Calculated properties

Calculations on a Zn atom (bonded to 4 O at 1.88 to 2.03 Å) in amorphous In-Ga-Zn-O (In:Ga:Zn = 2:1:3) (non-defective cell, melt-quench realization 6) with LAK on r²SCAN geometries (remark: such values missed their lab check; a learned potential made the glass) yield a ⁶⁷Zn quadrupole coupling constant (C_Q) of 22.0 MHz.
Calculations on the band of the O-H stretch of weakly hydrogen-bonded OH bonded to Si (the lower in wavenumber of 2 such; one mode per cell) at the reacting site after the step Hf-O-H* + AlMe3 → Hf-O-AlMe2* + CH4 (earlier: HfCl4 binds at O-H and loses Cl as HCl, then H2O replaces the grafted group's Cl with OH, releasing HCl (three times)) on (101)-oriented alpha-cristobalite SiO₂ with 4.9 Q3 Si-OH surface sites per nm² (slab model with a cell area of 1.6 nm²) with GGA-PBEsol (remark: such values missed their lab check in r2SCAN+rVV10; the product may have lower forms) yield a harmonic wavenumber of 3501 cm-1.
With RPBE//rev-vdW-DF2, we obtain for the reaction Al(N(CH3)2)2Cl* → Al(N(CH3)2)Cl* + N(CH3)2* on Al/Cu-terminated η2-CuAl(001) (axes b < c < a) (remark: the barrier may be too low, as DFT didn't follow the whole path) a barrier height from the adsorbed reactant to the transition state of 0.95 eV and a transition-state level on the energy profile, with the gas-phase reactant as zero of -0.65 eV.
With r²SCAN with semicore states, we obtain for a Ga atom (bonded to 5 O at 1.87 to 2.20 Å) in amorphous In-Ga-Zn-O (In:Ga:Zn = 1:4:1) (non-defective cell, melt-quench realization 8) (remark: such values missed their lab check; a learned potential made the glass) a ⁷¹Ga quadrupolar coupling constant C_Q of 23.5 MHz.
Calculations on bond scission in CH₂CH* yielding C₂H₂* + H* on Si-terminated HfSi(210) (axes chosen so that b < c < a) with RPBE//rev-vdW-DF2 (remark: not checked against measurements) yield a reaction energy relative to isolated adsorbed species, without coadsorbate interactions of 0.44 eV.
With PBEsol on HSE06 geometries, we obtain for Hf-site W adjacent to Hf-site Ca in monoclinic hafnium oxide (P2₁/c) (charge +1, spin 1/2, about C1 symmetry, nucleus: W with 7 O at 1.81 to 2.30 Å, part of the defect, 3.76 Å from the atom with the most spin) (remark: this charge is never the stable one) a net unpaired spin inside the atomic Voronoi polyhedron of -0.002 electrons.
Calculations on the gas-phase abstraction Pt(CH3)2(cod) + NH2 → Pt(cyclo[CH2CH2CHCHCH2CHCHCH])(CH3)2 + NH3 (cod: 1,5-cyclooctadiene) with transition-state theory with Eckart tunneling on r²SCAN-D4//ωB97X-D3(BJ) (remark: not checked against measurements) yield a log10 of the high-pressure-limit rate constant (cm³ molecule⁻¹ s⁻¹) at 100 °C of -12.1, a log10 of the high-pressure-limit rate constant (cm³ molecule⁻¹ s⁻¹) at 200 °C of -12.3, a log10 of the high-pressure-limit rate constant (cm³ molecule⁻¹ s⁻¹) at 300 °C of -12.4 and a log10 of the high-pressure-limit rate constant (cm³ molecule⁻¹ s⁻¹) at 400 °C of -12.4.
Calculations on the aqueous cleavage of the Si-Si bond of Si(OH)2-Si on an edge of a ten-atom cage cut from silicon and capped with H, as on a (100) face (a cluster model of silicon) by water (helped by H3PO4) (3 further explicit waters, etchant at 1 mol/L, an alternative to the lowest path found, associative path) with PBE0-D3(BJ)/SMD//B3LYP-D4 (remark: this method missed its lab check) yield an effective activation Gibbs energy at 25 °C (maximum rise above the lowest preceding minimum, reactants included) of 89.3 kJ mol⁻¹.
Calculations on substitutional Pd at the Si site 0.6 Å below the Co/Si-terminated CoSi(100) surface with RPBE on rescaled rev-vdW-DF2 geometries (remark: the same calculation in rev-vdW-DF2 missed its lab check on pure metals) yield an energy of segregation from the corresponding site 4.4 Å deep to this site (negative if favorable) of -0.57 eV.
With ωB97M-V/SMD//B3LYP-D4 with 12 explicit outer waters, we obtain for the aqueous [Co(C₅H₇O₂)(H₂O)₄]²⁺ ion (octahedral, singlet, ligand bound by 2 carbonyl O; ligand, in any protonation state: acetylacetonate) a total IAO charge on the outer water molecules of 0.67 e.
With PBEsol on r²SCAN geometries, we obtain for Si-site Ti in hexagonal niobium disilicide (P6₂22) (remark: not checked against measurements) a dissolution energy of Ti with elemental bulk Ti and Si as reference states of 1.20 eV.
With B3LYP-D4/C-PCM, we obtain for the second TS in the H₃O⁺-mediated acidic hydrolysis of the In-P linkage of In(OH)₂(H₂O)-PH₂, an InP cluster, in water (no further explicit waters, etchant at 1 mol/L, hydrolysis; at this point: In-P breaks) an In–P distance to the leaving group of 3.782 Å and a magnitude of the imaginary wavenumber of 93 cm-1.
Calculations on an O atom (bonded to 2 In and 1 Ga; 3.78 Å from the defect) at an O vacancy holding one H (charge -1; as H on metal; the missing O was bonded to 4 In; nearest metals In at 2.1 Å, In at 2.2 Å, In at 2.3 Å, In at 2.4 Å and Ga at 2.7 Å) in non-crystalline In-Ga oxide of metal composition In:Ga = 2:1 with r²SCAN (remark: not checked against measurements; a learned potential made the glass; it may ionize in a larger cell; metals trap two of the electrons, and in HSE06 such forms are almost never as stable as charge +1; without the cell's charged background, about 0.2 eV higher per unit of positive charge; with the core hole its sign may differ) yield an initial-state O 1s core-level shift (CLS) from the mean O binding energy in the defect-free film of -0.65 eV and an initial-state O 1s core-level shift (CLS) from the same atom's binding energy in the pristine structure of -0.10 eV.
Calculations on gaseous AsOCl2 (name: dichlorooxoarsenic) with binary-encounter-Bethe (BEB) theory on G0W0 levels//ωB97X-D3(BJ) (remark: not checked against measurements) yield a total electron-impact ionization cross section at 100 eV of 11.1 Å², a total electron-impact ionization cross section at 200 eV of 8.72 Å², a total electron-impact ionization cross section at 500 eV of 5.08 Å² and a total electron-impact ionization cross section at 1000 eV of 3.06 Å².
Calculations on near-interfacial O_i defect in an a-ZrO₂/a-Al₂O₃ stack (host a-Al₂O₃, depth from interface 2: 5.1 Å, bonded neighbors: 2 O at q = +2, 3 Al at q = -2, Fermi level: VBM of a-ZrO₂, reservoir: O₂ molecules) with r²SCAN (remark: one site in one model; the defect moves or rebonds away from this site; not checked against measurements) yield a formation energy of the defect with charge q = 0 of 0.94 eV and a formation energy of the defect with charge q = -1 of 2.23 eV.
Calculations on an O atom (bonded to 2 In and 1 Ga; 2.57 Å from the defect) at interstitial H (charge -1; as H on metal; nearest metals Zn at 1.7 Å, In at 2.0 Å, Ga at 3.0 Å, In at 3.3 Å and Zn at 3.4 Å) in amorphous In-Ga-Zn-O (In:Ga:Zn = 3:2:1) with HSE06 on r²SCAN geometries (remark: such values missed their lab check; a learned potential made the glass; usually not the lowest form at this charge; includes a lasting rearrangement of the glass) yield a NQCC C_Q for ¹⁷O of 5.66 MHz.
With G0W0@ωB97X-D3(BJ)//ωB97X-D3(BJ), we obtain for gaseous GaMe(NEt2) (name: (diethylamido)(methyl)gallium) (remark: not checked against measurements) an IE of occupied level 13, numbered from the top with degenerate levels merged of 19.0 eV, an IE of occupied level 14, numbered from the top with degenerate levels merged of 20.4 eV, an IE of occupied level 15, numbered from the top with degenerate levels merged of 21.8 eV, an IE of occupied level 16, numbered from the top with degenerate levels merged of 22.7 eV, an IE of occupied level 17, numbered from the top with degenerate levels merged of 24.3 eV and an IE of occupied level 18, numbered from the top with degenerate levels merged of 24.3 eV.
Calculations on V_Si near the SiO₂/Si(111) interface (d = 1.9 Å into Si from interface 1, 4 bonded Si neighbours) with HSE (remark: one site in one model; a nearby site is lower; a lower state of another sort isn't counted; this method missed its lab check) yield an E(+1/0) − EV, with EV of Si of 0.17 eV, an EC − Et (+1/0, Si) of 0.95 eV, a Fermi level above the amorphous SiO₂ VBM at which charge states +1 and 0 have equal formation energy of 3.67 eV and a (+1/0) charge transition level below the CBM of amorphous SiO₂ of 3.80 eV.
With PBEsol ΔSCF on r²SCAN+rVV10 geometries, we obtain for an F atom (in F5W; bonded to W; accepting an H bond from N) of reacted WF6 (split into F5H2NW (with NH2 from the slab, on N) and F (on Al)) on AlN(10-10) surface with every topmost Al capped by one NH₂ and every topmost N by one H (surface concentration Γ = 1.08 nm⁻²) (remark: its lab check passed, but had no case like this; other products may be lower) a F 1s core ionization energy (relative to the vacuum level of the surface with no adsorbate, calibrated using one experimental peak) of 689.63 eV.
With r²SCAN with semicore states, we obtain for an O atom (bonded to 1 In, 1 Ga and 2 Zn at 1.88 to 2.48 Å) in amorphous In-Ga-Zn-O (In:Ga:Zn = 1:2:1) (non-defective cell, melt-quench realization 6) (remark: such values missed their lab check; a learned potential made the glass; the sign means little, as η is near 1) a NQCC C_Q for ¹⁷O of 1.89 MHz.
Calculations on a Si atom (bonded to 3 H and N; one of 2 alike) of intact adsorbed trisilylamine on clean monoclinic ZrO₂(-111) surface (surface concentration Γ = 0.75 nm⁻²) with HSE06 ΔSCF on r²SCAN+rVV10 geometries (remark: not checked against measurements; at best metastable, as a reacted form is lower) yield a Si 2p3/2 XPS chemical shift vs. the Si atom bonded to 3 H and N in the free SiH₃(NSi₂H₆) molecule of -1.20 eV.
With PBEsol ΔSCF on r²SCAN+rVV10 geometries, we obtain for a Cl atom (bonded to Hf, and to Ga of the surface) of intact adsorbed HfCl4 on bare In₀.₅Ga₀.₅As (110) substrate (surface concentration Γ = 0.69 nm⁻²) (remark: not checked against measurements; the alloy is an ordered stand-in) a Cl 2p3/2 XPS chemical shift referenced to the Cl atom bonded to Hf in the free HfCl₄ molecule of -2.38 eV.
Calculations on HfO₂ (polar orthorhombic, No. 29) doped with Al and Mo on 12.5% and 6.25% of the cation sites respectively (fully relaxed, one Hf₂₆Al₄Mo₂O₆₄ special quasirandom structure (SQS), single-domain, x_1 along the long axis and x_3 along P, with P referenced to fluorite) with GGA-PBEsol (remark: not checked against measurements) yield a stress-form piezoelectric constant (e33) of -1.87 C/m2, a stress-form piezoelectric constant (e31) of -2.91 C/m2, a stress-form piezoelectric constant (e32) of -1.95 C/m2, a stress-form piezoelectric constant (e15) of -0.62 C/m2 and a stress-form piezoelectric constant (e24) of 0.58 C/m2.
With r²SCAN, we obtain for Al3Hf (I4/mmm) (D022 structure) (remark: not checked against measurements) an area-normalised bulk conductance in the ballistic limit ([110] direction, 300 K) of 0.465 ×10¹⁵ S/m².